compound, system, theory, remark, isotropic ²⁰⁹Bi hyperfine coupling a [MHz], axial ²⁰⁹Bi hyperfine coupling b (A∥ = a + 2b) [MHz]
c-elemental silicon, "substitutional Bi, charge 0, spin 1/2, about Td symmetry, nucleus: Bi with 4 Si at 2.63 Å, part of the defect, 2.63 Å from the atom with the most spin", DD-PBE0 on HSE06 geometries, the cell is far too small for this state; the isotropic part lacks core polarization, 3019, 0.00
hexagonal lanthanum sesquioxide, "Bi atom occupying a La lattice site, charge +1, spin 1/2, about C3v symmetry, nucleus: Bi with 4 O at 2.13 to 2.14 Å, part of the defect, 2.13 Å from the atom with the most spin", r2SCAN on HSE06 geometries, this charge is never the stable one; the isotropic part lacks core polarization, 15436, 128